{"compound": "triclinic As2TeSeCl2", "space_group": "P-1", "method": "optB88-vdW", "energy of formation [eV/atom]": -0.46}
{"compound": "hexagonal Fe6BSi2", "space_group": "P-62m", "method": "LDA", "remark": "doubtful: it includes the strain energy of another functional's geometry", "energy of formation [eV/atom]": -0.39}
{"compound": "α-Ta2C", "space_group": "P-3m1", "method": "HSE06", "energy of formation [eV/atom]": -0.79, "expt.": "formation enthalpy -197.5 kJ/mol, or -0.6823 eV/atom (298 K)"}
{"compound": "TiMoVCrC2", "space_group": "P4mm", "method": "MACE-MPA-0 (machine-learned potential)", "energy of formation [eV/atom]": -0.37}
{"compound": "tetragonal Au2MgSiTe4", "space_group": "I-4", "method": "r2SCAN", "energy of formation [eV/atom]": -0.26}
{"compound": "cubic ZrNiCuIn", "space_group": "F-43m", "method": "SCAN+rVV10", "energy of formation [eV/atom]": -0.43}
{"compound": "cubic VMnAl2", "space_group": "F-43m", "method": "RPA@PBEsol", "remark": "doubtful: it includes the strain energy of another functional's geometry", "energy of formation [eV/atom]": -0.25}
{"compound": "tetragonal Ag3Cu", "space_group": "I4/mmm", "method": "PBEsol", "energy of formation [eV/atom]": 0.08}
{"compound": "trigonal Ti4V2CN", "space_group": "P-3m1", "method": "r2SCAN", "energy of formation [eV/atom]": -0.66}
{"compound": "rhombohedral ZrNb4", "space_group": "R-3m", "method": "PET-OMAD-S (machine-learned potential)", "energy of formation [eV/atom]": 0.05}
{"compound": "monoclinic Lu2NSeF", "space_group": "C2/m", "method": "PET-MAD-S 1.6 (machine-learned potential)", "energy of formation [eV/atom]": -2.62}
{"compound": "tetragonal Ca8Cd3Ag", "space_group": "P422", "method": "PBEsol", "energy of formation [eV/atom]": -0.23}